Calculated properties

| Crystal | Symmetry | Functional | Result |
|---|---|---|---|
| Sn5F12 | P21/c | r2SCAN | tin 5s occupation number per atom 1.5; Sn 5s-band center vs. VBM (occupied states) -3.40 eV; tin 5p occupation number per atom 0.8; Sn 5p-band center vs. VBM (occupied states) -3.82 eV; fluorine 2p occupation number per atom 5.6; F 2p-band center vs. VBM (occupied states) -3.97 eV |
| Rb4LaCe3S8 | R-3m | r2SCAN+rVV10 | energy offset ΔE to the next same-spin valence band 0.00 eV; energy distance to the opposite-spin VBM 2.04 eV |
| Mg2Pt4ZnSi3 | P-4m2 | r2SCAN | volume per atom 16.4 Å³ per atom |
| MnSnO(PO4) | P-1 | r2SCAN+U | electron effective mass 0.96 m0 |
| Y3NiGa3Ge2 | P-62m | r2SCAN | gallium 4p occupation number per atom 2.2; E_F-referenced center of mass of the occupied Ga 4p partial DOS -3.61 eV; germanium 4s occupation number per atom 1.3; E_F-referenced center of mass of the occupied Ge 4s partial DOS -8.99 eV; germanium 4p occupation number per atom 2.9; E_F-referenced center of mass of the occupied Ge 4p partial DOS -2.98 eV |
| FrRb4I5 | R-3m | r2SCAN+rVV10 | average net Bader charge per Fr atom 0.81 e; average net Bader charge per Rb atom 0.82 e; average net Bader charge per I atom -0.82 e |
| serpentine Co3Si2O5(OH)4 | P31m | r2SCAN+U+rVV10 | oxygen 2p occupation number per atom 5.2; O 2p-band center vs. VBM (occupied states) -4.66 eV |
| Ta10TeSe3 | P4mm | r2SCAN+rVV10 | mean Bader basin volume V_Bader of Ta 17.0 Å^3; mean Bader basin volume V_Bader of Te 28.8 Å^3; mean Bader basin volume V_Bader of Se 24.0 Å^3 |
| MnFe2Pd6 | C2/m | r2SCAN | m(Mn) 4.05 μ_B; m(Fe) 3.46 μ_B |
| TbRhIn5 | P4/mmm | r2SCAN | orbital-resolved DOS at E_F for Tb 5d (eV⁻¹ per Tb atom) 0.39; orbital-resolved DOS at E_F for Rh 4d (eV⁻¹ per Rh atom) 0.33; orbital-resolved DOS at E_F for In 5s (eV⁻¹ per In atom) 0.043; orbital-resolved DOS at E_F for In 5p (eV⁻¹ per In atom) 0.20 |
| V6Mo5Ge | Immm | r2SCAN | imaginary part of the dielectric constant due to interband transitions at 0.5 eV 98; imaginary part of the dielectric constant due to interband transitions at 0.75 eV 83; imaginary part of the dielectric constant due to interband transitions at 1 eV 63; imaginary part of the dielectric constant due to interband transitions at 1.25 eV 52; imaginary part of the dielectric constant due to interband transitions at 1.5 eV 44; imaginary part of the dielectric constant due to interband transitions at 2 eV 30 |
| C17H21BrO | P21 | r2SCAN+rVV10 | carbon 2p occupation number per atom 2.9; C 2p-band center vs. VBM (occupied states) -4.79 eV; hydrogen 1s occupation number per atom 0.7; H 1s-band center vs. VBM (occupied states) -5.13 eV; oxygen 2p occupation number per atom 4.5; O 2p-band center vs. VBM (occupied states) -3.84 eV |
| Bi2PdO5 | Pnma | r2SCAN | mean Bader basin volume V_Bader of Bi 20.6 Å^3; mean Bader basin volume V_Bader of Pd 11.1 Å^3; mean Bader basin volume V_Bader of O 13.4 Å^3 |
| BaSb2F8 | C2/m | r2SCAN+rVV10 shifted to the HSE06 gap | RI at 589 nm (15° from the c axis) 1.65; refractive index at 589 nm in a direction 25° from the a axis 1.73; index of refraction along b at a wavelength of 589 nm 1.74 |
| Ca7Ge2NbN9 | P21/m | r2SCAN | shortest Ge–N distance 1.82 Å; shortest Nb–N distance 1.89 Å; shortest Ca–N distance 2.30 Å |
| Hf4RuZn3 | P4/mmm | r2SCAN | average net Bader charge per Hf atom 1.24 e; average net Bader charge per Ru atom -1.75 e; average net Bader charge per Zn atom -1.07 e |
| Ag2Au3F6 | R-3c | r2SCAN | ħω_p (intraband, unscreened) 2.53 eV; smallest eigenvalue of the unscreened plasma frequency tensor 1.73 eV; lowest plasmon frequency 1.26 eV; optical transparency window width ΔE above the plasmon 0.73 eV; total solar absorptance of an opaque surface 74 %; luminous transmittance T_lum for a 10 nm thin film 84 % |
| C11H7NO2 | P-1 | r2SCAN+rVV10 shifted to the HSE06 gap | direct optical absorption onset E_onset at 1 μm⁻¹ 2.81 eV; calculated blueshift of the absorption onset from the bandgap 0.09 eV; direct optical absorption onset E_onset at 10 μm⁻¹ 3.01 eV; absorption coefficient at 589 nm from direct transitions 0.00 per μm; ideal solar cell efficiency η (thickness L = 0.5 μm, direct absorption) 6.2 % |
| La2Pt4InSn3 | P-4m2 | r2SCAN | shortest Pt–Sn distance 2.60 Å; shortest Pt–In distance 2.70 Å; shortest La–Sn distance 3.49 Å |
| TaCr2B4 | Immm | r2SCAN | bulk elastic modulus 242 GPa |
| Sc3Zr3MnAs2 | P-62m | r2SCAN | ħω_p (intraband, unscreened) 1.98 eV; smallest eigenvalue of the unscreened plasma frequency tensor 1.41 eV; lowest plasmon frequency 16.64 eV; total solar absorptance of an opaque surface 46 %; luminous transmittance T_lum for a 10 nm thin film 26 %; width of the photon-energy range with hyperbolic dispersion 0.00 eV |
| Cs4MoF7 | C2/m | HSE06 | calculated energy band gap 3.92 eV |
| CaLa2ThN4 | I4/mmm | r2SCAN | zz component of the Ca electric-field-gradient tensor in its principal axis system 4.63 ×10²¹ V/m²; η_Q(Ca) 0.00; magnitude of C_Q(Ca) 4.57 MHz; highest-frequency Ca NQR line 0.979 MHz; zz component of the La electric-field-gradient tensor in its principal axis system 1.38 ×10²¹ V/m²; η_Q(La) 0.00 |
| CuMg2TeO6 | P1 | r2SCAN | B/G 2.16; v_l 6.61 km s⁻¹; transverse sound velocity 3.54 km s⁻¹; average sound velocity 3.95 km s⁻¹; Debye temperature 534 K; κ_ph,min 1.6 W/(m·K) |